Calculated properties

ωB97X-D3(BJ) gives gaseous PdCl2(PMe3) (name: dichloro(trimethylphosphine)palladium) a Pd Hirshfeld charge of 0.50 e, a lowest Cl Hirshfeld atomic charge of -0.44 e, a Hirshfeld charge of the most positive chlorine atom of -0.42 e and a Hirshfeld charge on the trimethylphosphine ligand of 0.35 e.
ωB97X-D3(BJ) predicts that gaseous Pd(CO)4⁻ (doublet, in loosely held pieces, anion of: tetracarbonylpalladium) has a Pd Hirshfeld charge of 0.25 e and a Hirshfeld spin on Pd of 0.11.